DFT results

## zincblende gallium monoarsenide [F-43m, no. 216], Ir on the Ga site (IrGa)
DD-RSH-CAM results
ZPL (h⁺ capture at q = -1): 1.04 eV
relaxation energy for hole capture in charge state -1: 0.17 eV
mean phonon energy ħω for hole capture at q = -1: 22 meV
lower limit of the Huang-Rhys parameter for hole capture at q = -1: 7.5
classical barrier for nonradiative hole capture in charge state -1: 1.14 eV
PL peak position for radiative hole capture by the -1 charge state: 0.87 eV